Calculated properties

- ZrAl2 [Fd-3m], (311) surface: r²SCAN surface energy 1.79 J/m2
- ScZr4N5 [Immm], (010) surface: r²SCAN work function 2.06 eV